Simulation summary

r²SCAN+rVV10 gives LiBiS2 [No. 67] a ρ_calc of 5.46 g/cm3, an energy above the convex hull of competing phases of -6 meV per atom and an E_coh of 3.43 eV atom⁻¹. RPBE predicts that Pr12N7F2(001) [No. 12] (remark: on (001), next to Pr) has an activation barrier Ea for dissociating gaseous N2 on the surface, calculated with the RPBE functional of 0.57 eV, a RPBE activation energy for N2* dissociation of 1.79 eV, a transition-state energy ETS for dissociative adsorption of N2 with the RPBE functional of 0.57 eV and a RPBE dissociative adsorption energy of N2 (adjacent fragments) of -0.47 eV. r²SCAN gives W6GeSi [No. 99] an atomic volume of 15 Å^3/atom. r²SCAN predicts that ScIn(BO3)2 [No. 148] has a ρ_calc of 4.49 g/cm3, an energy above the convex hull of competing phases of -3 meV per atom and an E_coh of 6.37 eV atom⁻¹. r²SCAN gives Ca2PtZn2As3 [No. 194] a computed band gap of 0.0 eV. r²SCAN gives CaHf4N6(130) [No. 63] an Ead (intact CH4, r2SCAN) of -0.16 eV. r²SCAN gives FeNi2 [No. 164] a ΔEf of 0.0 eV atom⁻¹. r²SCAN+rVV10 predicts that Bi4Mg3Te9(001) [No. 12] has a specific surface energy of 0.3 J/m². GGA-PBEsol gives MgGeO3 [C2/m] a net spin moment of 0.0 μB per atom. evGW0 predicts that Sc2TeO6 (scandium tellurate) [No. 150] has a computed band gap of 6.1 eV. r²SCAN gives the (101) surface of CrO(PO4) [Pnma] an E_vac − E_VBM of 7.2 eV. r²SCAN+rVV10 gives Ca5YWO5NF6 [No. 1] a bulk modulus B of 102 GPa. derived from our DFT code (HSE06), and from the study of self-trapping (r²SCAN, with the carrier's self-interaction removed), with any spin-orbit correction predicts that AgInZrF8 [No. 2] has a computed band gap (including any spin-orbit correction) minus the self-trapped hole level depth of 2.24 eV. r²SCAN predicts that AcWO4Cl [No. 14] has an ε∞ (r2SCAN) of 3.73. a fit to the RPA's screening (on r²SCAN's bands) predicts that CdSiSb2 [No. 122] has an inverse screening radius of 1.14 Å⁻¹. r²SCAN gives a neutral missing Cd atom in LiCd2In5As4Te4 [No. 113] (Cd-rich) an E_form of 1.7 eV. r²SCAN gives PtZn3(110) [No. 139] a specific surface energy of 1.4 J/m². r²SCAN predicts that Na2WO4 [Cmcm] has a ρ_calc of 4.65 g/cm3 and an E_coh of 5.36 eV atom⁻¹. r²SCAN+D4 gives 1T-TiS2 [P-3m1] an elastic shear modulus of 29 GPa and a Young's modulus (Y) of 70 GPa. r²SCAN+rVV10 gives SrTeSe2 [P-421m] an atomic volume of 27 Å^3/atom. r²SCAN predicts that KWO3(10-10) [No. 194] has a specific surface energy of 0.6 J/m². derived from VASP (r²SCAN), and from the RPA on the lowest face (on RPBE's orbitals, with r²SCAN's relaxation) predicts that ZrNbNi6 [No. 187] has a Rice–Thomson ratio μb/γ (b = atomic spacing, γ = RPA surface energy) of 8.3. r²SCAN gives forsterite (Mg2SiO4) [Pnma] a ρ_calc of 3.23 g/cm3, an energy above the convex hull of competing phases of -28 meV per atom and an E_coh of 5.86 eV atom⁻¹. In experiments on Mg2SiO4 (Pnma), the density is 3.21 g/cm³ (olivine). optB86b-vdW predicts that Na6Nb5MoOF35 [No. 1] has an atomic volume of 14 Å^3/atom. r²SCAN+U predicts that MgPtV2O8 [No. 12] has an atomic volume of 12 Å^3/atom. r²SCAN gives MgNb3O6 [No. 182] a computed band gap of 0.0 eV. r²SCAN predicts that HoZnPO [No. 129] has an atomic volume of 16 Å^3/atom. r²SCAN predicts that SrCaGaTaO6 [No. 7] has an elastic shear modulus of 93 GPa and a Young's modulus (Y) of 238 GPa. r²SCAN+rVV10 predicts that CsCaYTe3 [No. 11] has a ΔEf of -1.7 eV atom⁻¹. r²SCAN+rVV10 gives Al6O [No. 156] a ΔEf of -0.7 eV atom⁻¹. r²SCAN+rVV10 predicts that rock-salt strontium sulfide [No. 225] has a ρ_calc of 3.65 g/cm3, an energy above the convex hull of competing phases of -387 meV per atom and an E_coh of 5.00 eV atom⁻¹. Experiment gives SrS (Fm-3m) a density of 3.7 g/cm³ (cubic, 288 K) and a cohesive energy of 910 kJ/mol (heats of formation). r²SCAN predicts that the (170) surface of Nb3Rh2B4 [Immm] has a work function φ of 4.5 eV.